DFT results

ωB97X-D3(BJ) gives the gas-phase silylation Ni(acac)2 + SiH2Cl2 → Ni(SiHCl2)(acac) + Hacac (Hacac: acetylacetone (enol), acac: acetylacetonate) (remark: a ground state's spin is unsure; an atom bridges the metal and another atom in the product) a r_Ni–Si (new bond in product 1) of 2.15 Å, a Mayer bond index for the Ni-Si bond formed in the first product of 0.99 and a charge on Ni in the first product from Hirshfeld population analysis of 0.07 e.